Calculated properties

r²SCAN gives Ba-site Zr in BaTa4O6 in P4/mmm, #123 (site fraction 1/4) a length of lattice vector a of 4.188 Å, a unit-cell parameter c of 8.155 Å, an average bond length at the dopant site (12 nearest neighbors) of 2.775 Å and a per-atom volume change ΔV/V_0 of -0.090 %.
PBEsol predicts that Zn substituting for Bi in Bi2Si3O9 in P63/m (1 in 4) has a substitution energy of 2.62 eV.
PET-OMAD-S (machine-learned potential) gives ScSH in P-6m2, #187 an E_f of -1.51 eV per atom.
r²SCAN gives Si-site Mn in tetragonal FeSi2 (site fraction 1/16) a length of lattice vector a of 2.681 Å, a unit-cell parameter c of 5.167 Å, an average bond length at the dopant site (5 nearest neighbors) of 2.480 Å and a per-atom volume change ΔV/V_0 of 1.234 %.